[RPA@r2SCAN] NbGe2O6 [P-31m]: formation energy = -2.06 eV/atom
[r²SCAN] CuInSn [F-43m]: formation energy = -0.01 eV/atom
[SevenNet-l3i5 (machine-learned potential)] Nb3C2 [Cmcm]: formation energy = -0.39 eV/atom
[LDA] LiRhCo2C [P4/mmm] (remark: doubtful: it includes the strain energy of another functional's geometry): formation energy = 0.01 eV/atom
[LDA] RbKHgTe [F-43m]: formation energy = -0.74 eV/atom
[SCAN+rVV10] scandium digermanide (ScGe2) [C2/m] (remark: doubtful: it includes the strain energy of another functional's geometry): formation energy = -0.44 eV/atom
[HSE] Co2Cu3Ni3 [Pm] (remark: doubtful: the cell isn't fully relaxed): formation energy = -0.03 eV/atom
[vdW-DF2] LaPt2Zn2 [I4/mmm]: formation energy = -0.98 eV/atom
[r²SCAN] Ce2SeH4 [R-3m]: formation energy = -1.05 eV/atom
[r²SCAN] BiAlCl6 [R-3]: formation energy = -1.38 eV/atom
[r²SCAN] TaSnSe2 [P6_3/mmc]: formation energy = -0.68 eV/atom
[GGA-PBEsol] FeCo5Zn2 [I4/mmm]: formation energy = 0.00 eV/atom
[rMS-RPBEl] In2BiS [R-3m]: formation energy = -0.06 eV/atom
[HSE] MgMnPt2N [P4/mmm] (remark: not the ground state; doubtful: it includes the strain energy of another functional's geometry): formation energy = -0.25 eV/atom
[GGA-PBEsol] Ta2Mo3 [I4/mmm]: formation energy = -0.19 eV/atom
[WC] Mg5Pd4Ni [P4/mmm] (remark: doubtful: it includes the strain energy of another functional's geometry): formation energy = -0.60 eV/atom
[GGA-PBEsol] Pt2Sn3 [R-3c]: formation energy = -0.47 eV/atom
[HSE] ZnSnH6 [R-3] (remark: doubtful: it includes the strain energy of another functional's geometry): formation energy = 0.36 eV/atom
[OFR2] Ti5MoCu2 [I4/mmm] (remark: doubtful: it includes the strain energy of another functional's geometry): formation energy = -0.05 eV/atom
[PET-OMat-S (machine-learned potential)] In3Al2P4As [Imm2]: formation energy = -0.36 eV/atom
[RPA@r2SCAN] AuAg [I41/amd], started as Fddd: formation energy = -0.06 eV/atom; vs observed: Ag0.5Au0.5 (alloy, Fm-3m): formation enthalpy -0.95 kcal/mol (solid solution)
[r²SCAN] C4H7I2NS2 [Cc]: formation energy = -0.16 eV/atom
[GGA-PBEsol] CdIrLi2 [I4/mmm]: formation energy = -0.03 eV/atom
[MS2] Na2PbSiSe4 [I-42m] (remark: doubtful: it includes the strain energy of another functional's geometry): formation energy = -0.76 eV/atom